cation-codoped polar orthorhombic ZrO2 containing Si (3.12% of cation sites) and Sn (3.12% of cation sites), stress-free, one quasi-random Zr30SiSnO64 cell, uniform polarization reversal through the tetragonal structure by HSE06 on r²SCAN+rVV10 geometries → calculated electronic band gap (at the transition state) 5.34 eV
bilayer of GaSe-type GaInS2 (S-Ga-In-S from the bottom) on GaSe in AbbA BccB stacking, sites lettered from the bottom, anions in capitals, strained to a common lattice by HSE06 on r²SCAN+rVV10 geometries (remark: not checked against measurements) → calculated electronic band gap 2.26 eV